Computed values

hexagonal CoPd (P-6m2, no. 187), (11-20) face, d_slab = 5.3 Å by MEAM (force field) → surface energy σ 1.94 J/m2